DFT results

[PET-OMat-S (machine-learned potential)] N8SiZr5 (F-43m, no. 216): E_form = -1.4 eV/atom
[DFT-PBEsol] IrCoAl4 (Cmmm), +0.75% uniaxial strain along [100]: maximum distance from Ir to its first-shell neighbors = 2.729 Å, mean strain normal to the load axis = -0.192 %
[PET-OMat-S (machine-learned potential)] Ag2GeNiO4 (Pmm2, no. 25), -1% biaxial strain in the (001) plane (remark: doubtful: it relaxed to a cell whose proportions differ from the given one's by over 8%): energy relative to the unstrained structure = 1.677 meV/atom, direction-averaged in-plane stress σip (positive for tension) = -2.263 GPa
[PBEsol+SOC] MoTa (R-3m, no. 166), +4.5% biaxial strain in the (0001) plane: average DOS within approximately ±0.2 eV of the Fermi level = 0.850 states/eV per atom
[DFT-PBE] AsBrCaMg (Pmm2, no. 25): density = 2.717 g/cm3, average nearest-neighbor distance = 2.706 Å, cell parameter a = 4.589 Å, lattice constant b = 4.759 Å, lattice parameter c = 6.135 Å, average nearest-neighbor distance at the 4-coordinate Br site = 2.931 Å
[HSE06@PBE] MgSnO2 (P4mm): computed band-gap energy = 2.2 eV
[DFT-PBEsol] ordered W0.75Mo0.25SSe (P3m1, no. 156), -3% biaxial strain in the (0001) plane, other dimensions held: average electron effective mass = 0.41 m₀
[DFT (LDA)] ordered W0.5Mo0.5Se0.5S0.5Te (P3m1, no. 156), -0.8% uniaxial strain along [11-20]: computed minimum vertical band gap = 0.859 eV